First-principles data

Calculations on La₃Ru₂Al₃ in C2/m, no. 12 with r2SCAN meta-GGA yield a ħω_p (intraband, unscreened) of 3.02 eV, a minimum principal-axis bare plasma energy ħω_p,min of 2.37 eV, a lowest plasmon frequency of 13.69 eV, a solar absorptivity of the opaque material of 43 %, a daylight transmittance of a 10 nm film of 23 % and a hyperbolic spectral bandwidth Δ(ħω) of 0.00 eV.
Calculations on ZrNi2Ge2 in P4/nmm with r2SCAN meta-GGA yield a ħω_p (intraband, unscreened) of 3.93 eV, a minimum principal-axis bare plasma energy ħω_p,min of 3.71 eV, a lowest plasmon frequency of 17.94 eV, a solar absorptivity of the opaque material of 46 %, a daylight transmittance of a 10 nm film of 24 % and a hyperbolic spectral bandwidth Δ(ħω) of 0.00 eV.
Calculations on Ca2Zn4GaGe3 in P-4m2 with r2SCAN meta-GGA yield a ħω_p (intraband, unscreened) of 4.67 eV, a minimum principal-axis bare plasma energy ħω_p,min of 1.53 eV, a lowest plasmon frequency of 13.96 eV, a solar absorptivity of the opaque material of 44 %, a daylight transmittance of a 10 nm film of 22 % and a hyperbolic spectral bandwidth Δ(ħω) of 0.89 eV.
With r2SCAN meta-GGA, we obtain for MgZr2TaN4 in P2/m a ħω_p (intraband, unscreened) of 6.12 eV, a minimum principal-axis bare plasma energy ħω_p,min of 5.45 eV, a lowest plasmon frequency of 2.70 eV, a width of the transparency window above the plasmon of 0.25 eV, a plasmonic quality factor −ε_1/ε_2 at 633 nm of 1.7 and a solar absorptivity of the opaque material of 30 %.
Calculations on Y₄Ir₂In₅ in P2/m, no. 10 with r2SCAN meta-GGA yield a ħω_p (intraband, unscreened) of 3.96 eV, a minimum principal-axis bare plasma energy ħω_p,min of 3.12 eV, a lowest plasmon frequency of 12.93 eV, a plasmonic quality factor −ε_1/ε_2 at 633 nm of 0.48, a solar absorptivity of the opaque material of 36 % and a daylight transmittance of a 10 nm film of 32 %.
With r2SCAN meta-GGA, we obtain for ErPdIn in P6̄2m, no. 189 a ħω_p (intraband, unscreened) of 3.93 eV, a minimum principal-axis bare plasma energy ħω_p,min of 3.08 eV, a plasmonic quality factor −ε_1/ε_2 at 633 nm of 0.06, a solar absorptivity of the opaque material of 44 %, a daylight transmittance of a 10 nm film of 28 % and a mean interband ε″ (800–2500 nm) of 28.
With r2SCAN meta-GGA, we obtain for Sc₂AuGa in Fm3̄m, no. 225 a ħω_p (intraband, unscreened) of 4.39 eV, a lowest plasmon frequency of 13.22 eV, a solar absorptivity of the opaque material of 49 %, a daylight transmittance of a 10 nm film of 33 % and a mean interband ε″ (800–2500 nm) of 17.
With r2SCAN meta-GGA, we obtain for La₂PtAl₆ in P3̄m1, no. 164 a ħω_p (intraband, unscreened) of 3.68 eV, a minimum principal-axis bare plasma energy ħω_p,min of 3.14 eV, a lowest plasmon frequency of 14.00 eV, a plasmonic quality factor −ε_1/ε_2 at 633 nm of 0.14, a solar absorptivity of the opaque material of 39 % and a daylight transmittance of a 10 nm film of 21 %.
With r2SCAN meta-GGA, we obtain for BaIr₂Ga₂B in P4/mmm, no. 123 a ħω_p (intraband, unscreened) of 3.66 eV, a minimum principal-axis bare plasma energy ħω_p,min of 3.51 eV, a lowest plasmon frequency of 13.61 eV, a solar absorptivity of the opaque material of 54 %, a daylight transmittance of a 10 nm film of 29 % and a hyperbolic spectral bandwidth Δ(ħω) of 0.00 eV.
With r2SCAN meta-GGA, we obtain for ScNbRu2 in Pmma a ħω_p (intraband, unscreened) of 4.23 eV, a minimum principal-axis bare plasma energy ħω_p,min of 3.60 eV, a lowest plasmon frequency of 11.47 eV, a solar absorptivity of the opaque material of 43 %, a daylight transmittance of a 10 nm film of 14 % and a hyperbolic spectral bandwidth Δ(ħω) of 0.00 eV.
With r2SCAN meta-GGA, we obtain for ScAl₅ in Cmmm, no. 65 a ħω_p (intraband, unscreened) of 5.85 eV, a minimum principal-axis bare plasma energy ħω_p,min of 5.31 eV, a lowest plasmon frequency of 15.63 eV, a plasmonic quality factor −ε_1/ε_2 at 633 nm of 0.41, a solar absorptivity of the opaque material of 28 % and a daylight transmittance of a 10 nm film of 10 %.
Calculations on Ga7Al3 in P-1 with r2SCAN meta-GGA yield a ħω_p (intraband, unscreened) of 7.76 eV, a minimum principal-axis bare plasma energy ħω_p,min of 7.52 eV, a lowest plasmon frequency of 14.20 eV, a plasmonic quality factor −ε_1/ε_2 at 633 nm of 1.5, a solar absorptivity of the opaque material of 13 % and a daylight transmittance of a 10 nm film of 7 %.
Calculations on Ti₂V₂Co in I4/mmm, no. 139 with r2SCAN meta-GGA yield a ħω_p (intraband, unscreened) of 4.05 eV, a minimum principal-axis bare plasma energy ħω_p,min of 2.08 eV, a lowest plasmon frequency of 16.48 eV, a plasmonic quality factor −ε_1/ε_2 at 633 nm of 0.03, a solar absorptivity of the opaque material of 40 % and a daylight transmittance of a 10 nm film of 19 %.
Calculations on Pd6Zn2Bi in C2/m with r2SCAN meta-GGA yield a ħω_p (intraband, unscreened) of 4.26 eV, a minimum principal-axis bare plasma energy ħω_p,min of 3.64 eV, a plasmonic quality factor −ε_1/ε_2 at 633 nm of 0.52, a solar absorptivity of the opaque material of 35 %, a daylight transmittance of a 10 nm film of 25 % and a hyperbolic spectral bandwidth Δ(ħω) of 0.00 eV.
Calculations on Sc₂MoC₂ in C2/c, no. 15 with r2SCAN meta-GGA yield a ħω_p (intraband, unscreened) of 3.02 eV, a minimum principal-axis bare plasma energy ħω_p,min of 2.69 eV, a lowest plasmon frequency of 16.69 eV, a solar absorptivity of the opaque material of 52 %, a daylight transmittance of a 10 nm film of 43 % and a hyperbolic spectral bandwidth Δ(ħω) of 0.00 eV.
With r2SCAN meta-GGA, we obtain for TaRhIrCu in F4̄3m, no. 216 a ħω_p (intraband, unscreened) of 3.02 eV, a lowest plasmon frequency of 15.41 eV, a solar absorptivity of the opaque material of 43 %, a daylight transmittance of a 10 nm film of 22 % and a mean interband ε″ (800–2500 nm) of 46.
Calculations on Hf₅Ru₆Sb in Immm, no. 71 with r2SCAN meta-GGA yield a ħω_p (intraband, unscreened) of 2.84 eV, a minimum principal-axis bare plasma energy ħω_p,min of 2.25 eV, a lowest plasmon frequency of 15.05 eV, a solar absorptivity of the opaque material of 50 %, a daylight transmittance of a 10 nm film of 21 % and a hyperbolic spectral bandwidth Δ(ħω) of 0.00 eV.
With r2SCAN meta-GGA, we obtain for Mg₅Ag₅Ga₂ in C2/m, no. 12 a ħω_p (intraband, unscreened) of 6.21 eV, a minimum principal-axis bare plasma energy ħω_p,min of 5.57 eV, a lowest plasmon frequency of 9.85 eV, a plasmonic quality factor −ε_1/ε_2 at 633 nm of 0.87, a solar absorptivity of the opaque material of 23 % and a daylight transmittance of a 10 nm film of 19 %.
With r2SCAN meta-GGA, we obtain for Pr₂Pd₃Ge₅ in Ibam, no. 72 a ħω_p (intraband, unscreened) of 3.27 eV, a minimum principal-axis bare plasma energy ħω_p,min of 2.52 eV, a lowest plasmon frequency of 14.51 eV, a plasmonic quality factor −ε_1/ε_2 at 633 nm of 0.07, a solar absorptivity of the opaque material of 41 % and a daylight transmittance of a 10 nm film of 25 %.
With r2SCAN meta-GGA, we obtain for CaZn6Si2 in P4/mmm a ħω_p (intraband, unscreened) of 6.01 eV, a minimum principal-axis bare plasma energy ħω_p,min of 5.67 eV, a lowest plasmon frequency of 13.65 eV, a plasmonic quality factor −ε_1/ε_2 at 633 nm of 0.34, a solar absorptivity of the opaque material of 34 % and a daylight transmittance of a 10 nm film of 18 %.
With r2SCAN meta-GGA, we obtain for SrCaAgSi₃ in Fmmm, no. 69 a ħω_p (intraband, unscreened) of 1.69 eV, a minimum principal-axis bare plasma energy ħω_p,min of 1.36 eV, a lowest plasmon frequency of 13.18 eV, a solar absorptivity of the opaque material of 59 %, a daylight transmittance of a 10 nm film of 29 % and a hyperbolic spectral bandwidth Δ(ħω) of 0.00 eV.
Calculations on Pt3CuZn4 in I4/mmm with r2SCAN meta-GGA yield a ħω_p (intraband, unscreened) of 7.02 eV, a minimum principal-axis bare plasma energy ħω_p,min of 6.52 eV, a lowest plasmon frequency of 15.34 eV, a plasmonic quality factor −ε_1/ε_2 at 633 nm of 0.78, a solar absorptivity of the opaque material of 31 % and a daylight transmittance of a 10 nm film of 35 %.
With r2SCAN meta-GGA, we obtain for MoGa₅ in P6₃22, no. 182 a ħω_p (intraband, unscreened) of 3.86 eV, a minimum principal-axis bare plasma energy ħω_p,min of 2.84 eV, a lowest plasmon frequency of 15.32 eV, a solar absorptivity of the opaque material of 41 %, a daylight transmittance of a 10 nm film of 12 % and a hyperbolic spectral bandwidth Δ(ħω) of 0.01 eV.
With r2SCAN meta-GGA, we obtain for PdVS₂ in R3m, no. 160 a ħω_p (intraband, unscreened) of 2.53 eV, a lowest plasmon frequency of 6.03 eV, a threshold photon energy ħω_ib for interband absorption of 0.50 eV, a solar absorptivity of the opaque material of 54 %, a daylight transmittance of a 10 nm film of 28 % and a hyperbolic spectral bandwidth Δ(ħω) of 0.00 eV.
With r2SCAN meta-GGA, we obtain for ScPdGe in P-62m a ħω_p (intraband, unscreened) of 3.71 eV, a minimum principal-axis bare plasma energy ħω_p,min of 3.08 eV, a lowest plasmon frequency of 16.03 eV, a solar absorptivity of the opaque material of 50 %, a daylight transmittance of a 10 nm film of 30 % and a hyperbolic spectral bandwidth Δ(ħω) of 0.00 eV.
With r2SCAN meta-GGA, we obtain for Sc₂PdZn₁₆ in R3m, no. 160 a ħω_p (intraband, unscreened) of 3.63 eV, a minimum principal-axis bare plasma energy ħω_p,min of 3.42 eV, a lowest plasmon frequency of 12.92 eV, a plasmonic quality factor −ε_1/ε_2 at 633 nm of 0.03, a solar absorptivity of the opaque material of 36 % and a daylight transmittance of a 10 nm film of 21 %.
Calculations on Ti₄SiP in P4/mcc, no. 124 with r2SCAN meta-GGA yield a ħω_p (intraband, unscreened) of 3.13 eV, a minimum principal-axis bare plasma energy ħω_p,min of 2.13 eV, a lowest plasmon frequency of 18.88 eV, a solar absorptivity of the opaque material of 43 %, a daylight transmittance of a 10 nm film of 23 % and a hyperbolic spectral bandwidth Δ(ħω) of 0.00 eV.
With r2SCAN meta-GGA, we obtain for LaPdAl₄ in Cmcm, no. 63 a ħω_p (intraband, unscreened) of 4.11 eV, a minimum principal-axis bare plasma energy ħω_p,min of 3.13 eV, a lowest plasmon frequency of 14.11 eV, a plasmonic quality factor −ε_1/ε_2 at 633 nm of 0.21, a solar absorptivity of the opaque material of 37 % and a daylight transmittance of a 10 nm film of 19 %.
Calculations on Ba₅Ag₂N₂ in C2/m, no. 12 with r2SCAN+rVV10 yield a ħω_p (intraband, unscreened) of 1.58 eV, a minimum principal-axis bare plasma energy ħω_p,min of 1.38 eV, a lowest plasmon frequency of 8.18 eV, a solar absorptivity of the opaque material of 61 %, a daylight transmittance of a 10 nm film of 46 % and a hyperbolic spectral bandwidth Δ(ħω) of 0.00 eV.
Calculations on Sr₃MgAl in Cmcm, no. 63 with r2SCAN meta-GGA yield a ħω_p (intraband, unscreened) of 2.45 eV, a minimum principal-axis bare plasma energy ħω_p,min of 2.36 eV, a lowest plasmon frequency of 9.26 eV, a plasmonic quality factor −ε_1/ε_2 at 633 nm of 0.72, a solar absorptivity of the opaque material of 38 % and a daylight transmittance of a 10 nm film of 43 %.
With r2SCAN meta-GGA, we obtain for V₄C₃ in R3̄m, no. 166 a ħω_p (intraband, unscreened) of 3.22 eV, a minimum principal-axis bare plasma energy ħω_p,min of 2.39 eV, a lowest plasmon frequency of 12.75 eV, a plasmonic quality factor −ε_1/ε_2 at 633 nm of 0.00, a solar absorptivity of the opaque material of 40 % and a daylight transmittance of a 10 nm film of 19 %.
Calculations on BaRu₂Ge₂B in P4/mmm, no. 123 with r2SCAN meta-GGA yield a ħω_p (intraband, unscreened) of 3.46 eV, a minimum principal-axis bare plasma energy ħω_p,min of 2.73 eV, a lowest plasmon frequency of 13.43 eV, a solar absorptivity of the opaque material of 51 %, a daylight transmittance of a 10 nm film of 37 % and a hyperbolic spectral bandwidth Δ(ħω) of 0.00 eV.